DFT results

r2SCAN gives Al5Si3 (space group Pmma, orthorhombic) a volume of 17.6 Å³/atom.

r2SCAN gives Ga2BeGeN4 (space group P-42m, tetragonal) a crystal density of 5.59 g/cm3, a decomposition energy ΔEd (compound minus competing phases) of 33 meV atom⁻¹ and a cohesive energy of 4.74 eV atom⁻¹.

G0W0 from r2SCAN predicts that AlScCO (space group R-3m, rhombohedral) (start: r²SCAN, carriers: electrons) has a G0W0 electron effective mass along the lightest direction of 0.28 m_e, a largest principal electron effective mass (G₀W₀) of 42.46 m_e, an assured conduction-band density of states effective mass in the G0W0 approximation of 2.40 m_e, an n-type Fermi surface complexity factor Nv*K* from G0W0 of 13.4 and an assured G₀W₀ conduction-band complexity factor of 13.4.

r2SCAN+U, at 0 K, by one route predicts that WMo7O24 (space group P1) has a spontaneous polarization Ps of 7.4 μC cm⁻².

r2SCAN gives sodium holmium tetrafluoride (NaHoF4) (space group C2, monoclinic) a rigidity modulus of 38 GPa and a Young's modulus of 96 GPa.

r2SCAN+U gives the (001) surface of TlV3O8 (space group P21/m) an E_vac − E_VBM of 6.83 eV.

r2SCAN predicts that In2BaO3 (space group P6_322, hexagonal) has a formation enthalpy of -1.92 eV atom⁻¹.

LDA predicts that CaB2O4 (space group P63) (window: 770 1250) has a position of the strongest infrared absorption line in the range 770 to 1250 cm⁻¹ of 916 cm-1, an IR intensity of the strongest mode between 770 and 1250 cm⁻¹ of 1240 km/mol per formula unit, a volume-normalised total infrared band strength in the range 770–1250 cm⁻¹ of 78.57 km/mol per Å³, an intensity of the strongest IR band in the 770–1250 cm⁻¹ region relative to the total IR intensity at all frequencies of 19 % and a maximum zone-center phonon frequency without the nonanalytic correction of 1278 cm-1.

r2SCAN gives Pt4SeS3 (space group I-42m) a volume of 19.4 Å³/atom.

r2SCAN gives the ScTlSe2(0001) surface (space group R-3m, rhombohedral) a surface energy of 0.19 J m-2.

Boltzmann transport at a constant relaxation time (r2SCAN's bands fitted to HSE06's, with spin-orbit coupling) gives SnPbCaTe3 (space group I4mm, tetragonal) (temperature: 600, bands: hse06, doping: 19) a Seebeck coefficient at 600 K and a hole concentration of 10¹⁹ cm⁻³ in the constant relaxation time approximation of 345 μV K⁻¹, a conductivity effective mass m*c for 10¹⁹ cm⁻³ p-type doping at 600 K of 0.20 m_e, a Fermi surface complexity factor at a hole concentration of 10¹⁹ cm⁻³ and 600 K of 6.9, a peak thermoelectric power factor (PF) for holes at 600 K with a constant relaxation time of 10 fs of 34.7 μW/(cm K²), a doping-optimized p-type power factor along the most favorable axis at 600 K for a 10 fs scattering time of 45.3 μW/(cm K²) and a ratio of the maximum p-type power factor along the best axis to the worst-axis power factor at the same carrier concentration and 600 K of 3.2.

optB86b-vdW gives germanium monoselenide (GeSe) (space group Pbam, orthorhombic) a net spin moment of 0.00 μB per atom.